Compound, System, Method, Remark, Lower bound on the transition state's imaginary frequency [cm-1]
"Si(100)-(2×1), with one F on each dimer atom", "etch step (*Si)2SnF2 → the surface without it + SnF2(g) (SnF2 leaving; once the site has reacted with 1 F2; Sn in place of the reacting Si atom), 1.18 nm² cell", r2SCAN+rVV10, the saddle covers only a later part of the step; the saddle may be that of another motion; so low a frequency is only rough, 67